Calculated properties

r2SCAN-D4/SMD//B3LYP-D4 gives HF + SiF3(N(SiH3)2) → SiF4 + SiH3(NHSiH3) (in water) (pure water as a continuum only, non-dissociated solutes at 1 mol/L) (remark: checked against only a few measurements; the continuum hydrates HF too weakly) a free-energy change ΔG from reactants to products at 25 °C of -57.0 kJ mol⁻¹.

r2SCAN-D4/SMD//B3LYP-D4 gives the aq. reaction producing H2O + Ge(OH)(SiH3)2(OGeH3) from H2O2 + Ge(OH)(GeH3)(SiH3)2 (pure water as a continuum only, non-dissociated solutes at 1 mol/L) (remark: checked against only a few measurements) a free-energy change ΔG from reactants to products at 25 °C of -353.4 kJ mol⁻¹.

r2SCAN-D4/SMD//B3LYP-D4 gives the aq. reaction producing HCl + SiF(SiH3)3 from HF + SiCl(SiH3)3 (pure water as a continuum only, non-dissociated solutes at 1 mol/L) (remark: checked against only a few measurements; the continuum hydrates HF too weakly) a free-energy change ΔG from reactants to products at 25 °C of -11.5 kJ mol⁻¹.

DLPNO-CCSD(T)/CBS//B3LYP-D4 plus ωB97M-V/SMD solvation gives the aq. reaction producing AlBr(OH)2(H2O) + SbH3 from HBr + Al(OH)2(SbH2)(H2O) (pure water as a continuum only, non-dissociated solutes at 1 mol/L) (remark: checked against only a few measurements) a free-energy change ΔG from reactants to products at 25 °C of -120.6 kJ mol⁻¹.

ωB97M-V/C-PCM//B3LYP-D4 gives the aqueous reaction HF + GeCl2(OH)(OGeH3) → GeH3(OH) + GeFCl2(OH) (undissociated molecules at 1 mol/L in pure water, no explicit solvent) (remark: checked against only a few measurements) a free-energy change ΔG from reactants to products at 25 °C of -7.1 kJ mol⁻¹.

ωB97M-V/SMD//B3LYP-D4 predicts that the aqueous reaction HF + SiH(SiH3)2(OSiH3) → SiHF(SiH3)(OSiH3) + SiH4 (undissociated molecules at 1 mol/L in pure water, no explicit solvent) (remark: checked against only a few measurements; the continuum hydrates HF too weakly) has a free-energy change ΔG from reactants to products at 25 °C of -142.1 kJ mol⁻¹ and an electronic energy difference ΔEel (products minus reactants) of -136.5 kJ mol⁻¹.

ωB97M-V/SMD//B3LYP-D4 gives the aq. reaction producing Si(OH)3(OCH3) + H2SO4 from Si(OH)3(CH3) + S(O)2(OH)(OOH) (pure water as a continuum only, non-dissociated solutes at 1 mol/L) (remark: checked against only a few measurements) a free-energy change ΔG from reactants to products at 25 °C of -348.9 kJ mol⁻¹ and an electronic energy difference ΔEel (products minus reactants) of -355.8 kJ mol⁻¹.

ωB97M-V/SMD//B3LYP-D4 gives H2O2 + Hf(OH)3(OHf(OH)3) → Hf(OH)3(OOH) + Hf(OH)4 (in water) (pure water as a continuum only, non-dissociated solutes at 1 mol/L) (remark: checked against only a few measurements) a free-energy change ΔG from reactants to products at 25 °C of 2.9 kJ mol⁻¹ and an electronic energy difference ΔEel (products minus reactants) of 17.8 kJ mol⁻¹.

PBE0-D3(BJ)/SMD//B3LYP-D4 gives the aq. reaction producing H2O + SiH(OH)2(OSiH3) from H2O2 + SiH(OH)2(SiH3) (pure water as a continuum only, non-dissociated solutes at 1 mol/L) (remark: checked against only a few measurements) a free-energy change ΔG from reactants to products at 25 °C of -523.3 kJ mol⁻¹.

PBE0-D3(BJ)/SMD//B3LYP-D4 predicts that the aqueous reaction HF + H16Si10 (SMILES [SiH2]1[SiH]2[SiH2][SiH]3[SiH2][SiH]1[SiH2][SiH]([SiH2]2)[SiH2]3) → H15FSi10 (SMILES F[SiH]1[SiH]2[SiH2][SiH]3[SiH2][SiH]([SiH2]2)[SiH2][SiH]1[SiH2]3) + H2 (undissociated molecules at 1 mol/L in pure water, no explicit solvent) (remark: checked against only a few measurements; the continuum hydrates HF too weakly) has a free-energy change ΔG from reactants to products at 25 °C of -65.8 kJ mol⁻¹.

r2SCAN-D4/SMD//B3LYP-D4 gives the aq. reaction producing PH2Cl + InCl(OH)2(H2O) from Cl2 + In(OH)2(PH2)(H2O) (pure water as a continuum only, non-dissociated solutes at 1 mol/L) (remark: checked against only a few measurements) a free-energy change ΔG from reactants to products at 25 °C of -250.7 kJ mol⁻¹.

PBE0-D3(BJ)/SMD//B3LYP-D4 gives the aq. reaction producing SiF(OH)(CH3)2 + H2O from Si(OH)2(CH3)2 + HF (pure water as a continuum only, non-dissociated solutes at 1 mol/L) (remark: checked against only a few measurements; the continuum hydrates HF too weakly) a free-energy change ΔG from reactants to products at 25 °C of -41.2 kJ mol⁻¹.